Simulation summary

compound, space group, case, method, remark, result
Zr3GeO8, I-42m, "Rh dopant on a Zr site (8-fold site), substitution level 1/6", r2SCAN, -, net spin magnetic moment per cell 1 Bohr magnetons; largest local spin magnetic moment μ_spin 0.543 Bohr magnetons
In2Ni9La(100) slab, P4/mbm, slab thickness = 12.3 Å, optPBE-vdW, -, density of states N(E) averaged over approximately E_F ± 0.2 eV 1.245 states/eV per atom; DOS spin polarization near E_F -40.92 %; largest local spin magnetic moment μ_spin 0.357 Bohr magnetons
CaAu4P2, P42/mnm, -, PET-MAD-S 1.6 (machine-learned potential), -, arithmetic mean of the Voigt and Reuss shear moduli 16.61 GPa; Hill-averaged Young's modulus 46.99 GPa; elastic constant C11 116.7 GPa; elastic constant C12 93.90 GPa; elastic constant C13 71.99 GPa; elastic constant C33 121.4 GPa
CaAlF6, Fm-3m, -, r2SCAN+D4, doubtful: it includes the strain energy of another functional's geometry, E_form -3.4 eV atom⁻¹
ordered YSc2Al1.5In0.5N5, C2/m, -, r2SCAN, -, mass per unit volume 5.088 g/cm³; average nearest-neighbor distance ⟨d_NN⟩ 2.159 angstrom; a 5.445 angstrom; b-axis length 15.95 angstrom; unit cell dimension c 5.494 angstrom; cell angle beta (conventional cell) 108.5 °
CuCo2Ta, P4/mmm, "Zr dopant on a Ta site, substitution level 1/8", r2SCAN, -, a 3.804 angstrom; unit cell dimension c 3.356 angstrom; average bond length at the dopant site (12 nearest neighbors) 2.624 angstrom; ΔV_atom/V_atom 0.772 %
InNi2Lu2, P4/mbm, "Ga dopant on an In site, substitution level 1/6", SG4, -, density of states N(E) averaged over approximately E_F ± 0.4 eV 0.689 states/eV per atom
Au2AgSn4, R-3m, "(10-11) surface, 3.9 Å film", LDA, -, density of states N(E) averaged over approximately E_F ± 0.2 eV 0.524 states/eV per atom
Bi2CoLa4, I4/mmm, -, SevenNet-l3i5 (machine-learned potential), -, bulk modulus K 51 GPa
CuV3(010) slab, Cmmm, slab thickness = 7.8 Å, r2SCAN+D3(BJ), -, density of states N(E) averaged over approximately E_F ± 0.2 eV 1.007 states/eV per atom
ZrTiSnS6, P3m1, "neutral H interstitial, 36-atom cell", LDA, "doubtful: the moment doesn't fit the electron count, so bands are partly filled on this k-mesh", net spin magnetic moment per cell 0.516 Bohr magnetons; largest local spin magnetic moment μ_spin 0.075 Bohr magnetons
RhMo5Nb6(001) slab, Immm, slab thickness = 20.3 Å, PBEsol, -, density of states N(E) averaged over approximately E_F ± 0.2 eV 0.741 states/eV per atom